## NiAgTe (F-43m, #216)
PBEsol+DMFT results
long-time d-shell moment in the paramagnet (maximum over sites): 0.166 μ_B
maximum equal-time d-shell moment: 0.963 μ_B
ratio of the quasiparticle effective mass to the band mass: 1.534

## PdAgO<sub>2</sub> (Pmmm, #47), +2% (001) biaxial strain, out-of-plane dimension fixed
PBEsol+DMFT results
long-time d-shell moment in the paramagnet (maximum over sites): 0.024 μ_B
maximum equal-time d-shell moment: 0.874 μ_B
ratio of the quasiparticle effective mass to the band mass: 1.019

## Y2CrN (C2/m)
PBEsol+DMFT results
long-time d-shell moment in the paramagnet (maximum over sites): 4.501 μ_B
maximum equal-time d-shell moment: 4.568 μ_B

## Sc<sub>4</sub>FeRu<sub>3</sub> (Im-3m, #229)
PBEsol+DMFT results
long-time d-shell moment in the paramagnet (maximum over sites): 1.435 μ_B
maximum equal-time d-shell moment: 2.091 μ_B
ratio of the quasiparticle effective mass to the band mass: 1.910

## Rh<sub>2</sub>ZnAl (Fm-3m, #225)
PBEsol+DMFT results
long-time d-shell moment in the paramagnet (maximum over sites): 0.052 μ_B
maximum equal-time d-shell moment: 1.100 μ_B
ratio of the quasiparticle effective mass to the band mass: 1.101

## CuCl<sub>3</sub> (C2/m, #12), ε_[001] = -1.2%, uniaxial
PBEsol+DMFT results
long-time d-shell moment in the paramagnet (maximum over sites): 0.066 μ_B
maximum equal-time d-shell moment: 0.501 μ_B
ratio of the quasiparticle effective mass to the band mass: 1.023

## C54 TiSi<sub>2</sub> (Fddd, #70)
PBEsol+DMFT results
long-time d-shell moment in the paramagnet (maximum over sites): 0.066 μ_B
maximum equal-time d-shell moment: 1.638 μ_B
ratio of the quasiparticle effective mass to the band mass: 1.095

## Ti<sub>2</sub>AlN (P6<sub>3</sub>/mmc, #194)
PBEsol+DMFT results
long-time d-shell moment in the paramagnet (maximum over sites): 0.090 μ_B
maximum equal-time d-shell moment: 1.553 μ_B
ratio of the quasiparticle effective mass to the band mass: 1.167

## CaAuMnSi<sub>2</sub> (I-4m2, #119)
PBEsol+DMFT results
long-time d-shell moment in the paramagnet (maximum over sites): 3.218 μ_B
maximum equal-time d-shell moment: 3.419 μ_B

## L10 PtPd (P4/mmm)
PBEsol+DMFT results
long-time d-shell moment in the paramagnet (maximum over sites): 0.063 μ_B
maximum equal-time d-shell moment: 0.797 μ_B
ratio of the quasiparticle effective mass to the band mass: 1.053

## Ru<sub>2</sub>Ga<sub>3</sub> (I4/mmm, #139), ε_[100] = +0.75%, uniaxial
PBEsol+DMFT results
long-time d-shell moment in the paramagnet (maximum over sites): 0.050 μ_B
maximum equal-time d-shell moment: 1.440 μ_B
ratio of the quasiparticle effective mass to the band mass: 1.100

## hexagonal Mn<sub>3</sub>Ge (P6<sub>3</sub>/mmc, #194), ε_[0001] = -1.5%, uniaxial
PBEsol+DMFT results
long-time d-shell moment in the paramagnet (maximum over sites): 3.037 μ_B
maximum equal-time d-shell moment: 3.335 μ_B

## MgTaRh2 (Fm-3m)
PBEsol+DMFT results
long-time d-shell moment in the paramagnet (maximum over sites): 0.081 μ_B
maximum equal-time d-shell moment: 1.172 μ_B
ratio of the quasiparticle effective mass to the band mass: 1.082

## Hg2TiSe2S2 (Fmm2)
PBEsol+DMFT results
long-time d-shell moment in the paramagnet (maximum over sites): 0.035 μ_B
maximum equal-time d-shell moment: 1.481 μ_B

## TiNiGe (Pnma, #62)
PBEsol+DMFT results
long-time d-shell moment in the paramagnet (maximum over sites): 0.098 μ_B
maximum equal-time d-shell moment: 1.627 μ_B
ratio of the quasiparticle effective mass to the band mass: 1.224

## HfNb<sub>3</sub>O<sub>6</sub> (R-3, #148)
PBEsol+DMFT results
long-time d-shell moment in the paramagnet (maximum over sites): 0.054 μ_B
maximum equal-time d-shell moment: 1.514 μ_B